gaseous BHF, name: fluorohydridoboron; binary-encounter-Bethe (BEB) theory on Hartree-Fock orbitals with an ωB97M-V threshold (remark: not checked against measurements); kiz (Maxwellian, Te = 2 eV) 1.1e-16 m³/s; kiz (Maxwellian, Te = 3 eV) 7.2e-16 m³/s; kiz (Maxwellian, Te = 5 eV) 4e-15 m³/s; kiz (Maxwellian, Te = 10 eV) 2e-14 m³/s
gaseous GaMe3(NH3)⁺, doublet, cation of: amminetrimethylgallium; ωB97X-D3(BJ); charge on the Ga atom from Hirshfeld population analysis (HPA) 0.54 e; minimum Hirshfeld partial charge on any one CH3 ligand -0.06 e; most positive methyl ligand charge (Hirshfeld) 0.22 e; q_Hirshfeld(NH3) 0.37 e; spin population (Hirshfeld) of the gallium atom 0.13; lowest Hirshfeld spin population among the CH3 ligands 0.05